Calculated properties

1. monoclinic Y6CSe5 (C2/m, no. 12), neutral interstitial Se (Se_i), 36-atom cell, from the pure elements: r2SCAN+SOC (remark: doubtful: it includes the strain energy of another functional's geometry) energy of formation 1.12 eV
2. Fe2CoAl4 (I4/mmm), neutral Co vacancy, 28-atom cell, from the pure elements: SevenNet-l3i5 (machine-learned potential) energy of formation 0.90 eV
3. triclinic Mo2NiAl9 (P1, no. 1), neutral vacancy on the Al sublattice (V_Al) (site 4 of 5), 36-atom cell, from the pure elements: PBEsol energy of formation 1.85 eV
4. monoclinic ordered Mg2.5Zn0.5In (C2/m, no. 12), neutral Zn-on-Mg antisite (Zn_Mg) (next to 8 Mg and 4 Zn), 32-atom cell, from the pure elements: MS-PBEl (remark: doubtful: it includes the strain energy of another functional's geometry) energy of formation -0.16 eV
5. monoclinic La4InGe (P2_1/m, no. 11), neutral interstitial La (La_i), 24-atom cell, from the pure elements: vdW-DF2 (remark: doubtful: it includes the strain energy of another functional's geometry) energy of formation 1.81 eV
6. tetragonal GdPd2O4 (I4_1/a, no. 88), neutral B interstitial (B_i), 28-atom cell, from the pure elements: SevenNet-l3i5 (machine-learned potential) energy of formation -2.23 eV
7. Ta2W3S5Se5 (Cm), neutral S-on-Se antisite (site 1 of 5), 30-atom cell, from the pure elements: HSE06+D3(BJ) (remark: doubtful: it includes the strain energy of another functional's geometry) energy of formation -0.46 eV
8. trigonal Mo3VS5Se3 (P3m1, no. 156), neutral vacancy on the S sublattice (v_S) (site 2 of 5), 36-atom cell, from the pure elements: HSE06+D3(BJ) (remark: doubtful: it includes the strain energy of another functional's geometry) energy of formation 3.99 eV
9. trigonal Au3Ag7Sn (P3m1, no. 156), neutral O interstitial (O_i), 33-atom cell, from the pure elements: vdW-DF2 (remark: doubtful: it includes the strain energy of another functional's geometry) energy of formation -0.53 eV
10. tetragonal Li4NpO5 (I4/m, no. 87), neutral vacancy on the O sublattice (V_O) (next to 4 Li and 2 Np), 30-atom cell, from the pure elements: MACE-MPA-0 (machine-learned potential) energy of formation 5.29 eV
11. K3Ta2FeO9 (P-3m1), neutral K vacancy (site 1 of 2), 30-atom cell, from the pure elements: HSE06 (remark: doubtful: it includes the strain energy of another functional's geometry) energy of formation 4.96 eV
12. V10Ge7 (P-31m), neutral Ge interstitial, 34-atom cell, V-rich: r2SCAN+SOC energy of formation 1.97 eV
13. Ag9ZnIn2 (P4/mmm), neutral In-on-Ag antisite (site 3 of 4), 24-atom cell, from the pure elements: r2SCAN (remark: doubtful) energy of formation 0.28 eV
14. hexagonal Ti3GeN2 (P6_3/mmc, no. 194), neutral vacancy on the Ge sublattice (V_Ge), 48-atom cell, from the pure elements: PBEsol energy of formation 2.14 eV
15. Li2PtAl (F-43m), neutral Li-on-Al antisite, 64-atom cell, from the pure elements: r2SCAN+SOC energy of formation 1.13 eV
16. Sc3In5 (Cmmm), neutral In vacancy (site 3 of 3), 32-atom cell, In-rich: HSE06 (remark: doubtful: it includes the strain energy of another functional's geometry) energy of formation 1.63 eV
17. Au3Al2 (R-3m), neutral Al-on-Au antisite (12-fold site), 35-atom cell, Au-rich: r2SCAN energy of formation 0.70 eV
18. rhombohedral In2S (R-3m, no. 166), neutral vacancy on the In sublattice (V_In) (3-fold site), 24-atom cell, In-rich: PET-OMAD-S (machine-learned potential) energy of formation 0.19 eV
19. tetragonal Sc9HfAl2 (P4/mmm, no. 123), neutral interstitial Al (Al_i), 24-atom cell, from the pure elements: r2SCAN energy of formation 1.69 eV
20. rhombohedral Sr2Au6Zn3 (R-3c, no. 167), neutral vacancy on the Zn sublattice (V_Zn), 44-atom cell, from the pure elements: HSE06 (remark: doubtful: it includes the strain energy of another functional's geometry) energy of formation 0.95 eV
21. monoclinic In3Al3P5Sb (Cm, no. 8), neutral vacancy on the Al sublattice (V_Al) (next to 4 P), 36-atom cell, from the pure elements: r2SCAN+D3(BJ) (remark: doubtful) energy of formation 5.00 eV
22. orthorhombic TaIrSi (Pnma, no. 62), neutral vacancy on the Ir sublattice (V_Ir), 24-atom cell, from the pure elements: r2SCAN+D3(BJ)-ATM (remark: doubtful: it includes the strain energy of another functional's geometry) energy of formation 3.06 eV
23. MgYSc2Cu4 (R-3m), neutral B interstitial, 32-atom cell, from the pure elements: PBEsol energy of formation 0.65 eV
24. monoclinic Ti2TaMo6 (C2/m, no. 12), neutral vacancy on the Ti sublattice (V_Ti), 27-atom cell, from the pure elements: HSE06 (remark: doubtful: it includes the strain energy of another functional's geometry) energy of formation 3.36 eV
25. monoclinic Ca2MnSnSe4 (P2/m, no. 10), neutral vacancy on the Se sublattice (V_Se) (next to 3 Ca, 2 Mn and 1 Sn), 32-atom cell, from the pure elements: r2SCAN+rVV10 (remark: doubtful: it includes the strain energy of another functional's geometry) energy of formation 4.05 eV
26. Nb4Co5Sb5 (I-4), neutral Co vacancy (7-fold site), 28-atom cell, from the pure elements: r2SCAN energy of formation 2.03 eV
27. monoclinic Ti3SiO8 (Cm, no. 8), neutral vacancy on the O sublattice (V_O) (site 3 of 8), 36-atom cell, from the pure elements: PBEsol energy of formation 5.76 eV
28. trigonal Ta5Nb3C2N2 (P3m1, no. 156), neutral vacancy on the Nb sublattice (V_Nb) (site 2 of 3), 48-atom cell, from the pure elements: r2SCAN-L (remark: doubtful: it includes the strain energy of another functional's geometry) energy of formation 2.91 eV
29. rhombohedral Sc3C (R-3m, no. 166), neutral vacancy on the C sublattice (V_C), 36-atom cell, Sc-rich: SevenNet-0 (machine-learned potential) energy of formation -0.30 eV
30. tetragonal TaCoAl5 (P4/mmm, no. 123), neutral Ta-on-Al antisite (Ta_Al) (12-fold site), 28-atom cell, from the pure elements: HSE06 (remark: doubtful: it includes the strain energy of another functional's geometry) energy of formation -0.36 eV
31. triclinic Hf6C3N2O (P-1, no. 2), neutral vacancy on the Hf sublattice (V_Hf) (next to 3 C and 3 N), 36-atom cell, from the pure elements: PET-OMat-S (machine-learned potential) energy of formation 4.34 eV
32. orthorhombic InAlPAs (Pmm2, no. 25), neutral vacancy on the Al sublattice (V_Al) (next to 4 As), 32-atom cell, from the pure elements: vdW-DF2 (remark: doubtful) energy of formation 3.71 eV